Calculated properties

| Crystal | Space group | System | Method | Result |
|---|---|---|---|---|
| AgCu | C2/m, #12 | (001) face, slab thickness = 17.2 Å | r²SCAN | ⟨d_NN⟩ 2.578 Å; slab thickness between the outermost nuclei 15.70 Å; minimum nearest-neighbour distance 2.474 Å |
| Pb4SnSe5 | R-3m, #166 | (11-20) face, slab thickness = 4.3 Å | PBEsol | ⟨d_NN⟩ 2.790 Å; slab thickness between the outermost nuclei 2.017 Å; minimum nearest-neighbour distance 2.724 Å |
| MgHg4S5 | R3m, #160 | (11-20) face, slab thickness = 6.3 Å | PBE | ⟨d_NN⟩ 2.490 Å; slab thickness between the outermost nuclei 4.556 Å; minimum nearest-neighbour distance 2.397 Å |
| V2NbTa2C5 | Immm, #71 | (001) face, slab thickness = 15.3 Å | PBEsol | ⟨d_NN⟩ 2.131 Å; slab thickness between the outermost nuclei 13.74 Å; minimum nearest-neighbour distance 2.050 Å |
| Ge2BiSbTe5 | Cm, #8 | (010) face, slab thickness = 12.1 Å | PBEsol | ⟨d_NN⟩ 2.804 Å; slab thickness between the outermost nuclei 9.804 Å; minimum nearest-neighbour distance 2.743 Å |
| ScAu2 | - | thin (001)-oriented layer, thickness ≈ 13 Å, Ag substituted for the outermost Au | PBE | ⟨d_NN⟩ 2.893 Å; vertical height h between the lowest and highest atoms 11.99 Å; first-neighbor distance from a substitutional site to the film's host atoms 2.978 Å |
| BaNi2P2 | I4/mmm | (101) surface, 3.8 Å film | PBE | ⟨d_NN⟩ 2.363 Å; slab thickness between the outermost nuclei 2.493 Å; minimum nearest-neighbour distance 2.168 Å |
| HfZrO4 | P21/c, #14 | (010) face, slab thickness = 4.8 Å | PBEsol | ⟨d_NN⟩ 1.959 Å; slab thickness between the outermost nuclei 4.291 Å; minimum nearest-neighbour distance 1.939 Å |
| AlB2 | - | thin (10-11)-oriented layer, thickness ≈ 12 Å, Zr substituted for the outermost Al | PBEsol | ⟨d_NN⟩ 1.909 Å; vertical height h between the lowest and highest atoms 10.58 Å; first-neighbor distance from a substitutional site to the film's host atoms 2.313 Å |
| In3GaN4 | Cm | (010) surface, 8.6 Å film | PBEsol | ⟨d_NN⟩ 2.015 Å; slab thickness between the outermost nuclei 7.281 Å; minimum nearest-neighbour distance 1.853 Å |
| Al2Cu | P2/m, #10 | (001) face, slab thickness = 13.2 Å | PBEsol | ⟨d_NN⟩ 2.593 Å; slab thickness between the outermost nuclei 11.08 Å; minimum nearest-neighbour distance 2.549 Å |
| 6H-ZnS | - | (10-10) face, slab thickness = 7.8 Å | PBE | ⟨d_NN⟩ 2.237 Å; slab thickness between the outermost nuclei 7.165 Å; minimum nearest-neighbour distance 2.097 Å |
| NiCu2 | Immm, #71 | (010) face, slab thickness = 7.2 Å | PBE | ⟨d_NN⟩ 2.488 Å; slab thickness between the outermost nuclei 5.330 Å; minimum nearest-neighbour distance 2.487 Å |
| rucklidgeite (PbBi2Te4) | - | freestanding sheet, 2L | rev-vdW-DF2 | ⟨d_NN⟩ 3.146 Å; vertical height h between the lowest and highest atoms 25.48 Å; mean interlayer spacing ⟨d⟩ 14.11 Å |
| RuCo5Ni | Cm, #8 | (010) face, slab thickness = 3.8 Å | PBE | ⟨d_NN⟩ 2.351 Å; slab thickness between the outermost nuclei 2.388 Å; minimum nearest-neighbour distance 2.270 Å |
| Al3As2Sb | Imm2, #44 | (100) face, slab thickness = 8.3 Å | PBEsol | ⟨d_NN⟩ 2.479 Å; slab thickness between the outermost nuclei 7.025 Å; minimum nearest-neighbour distance 2.433 Å |